SrMnBi2 (#129) by DFT (PBE) -> magnetic moment 0.0 μB per atom
Mo2S3Te (#156), ε_[0001] = -1.5%, uniaxial by PBE+D3(BJ) -> energy relative to the unstrained cell 1.176 meV/atom, uniaxial stress, positive in tension -1.183 GPa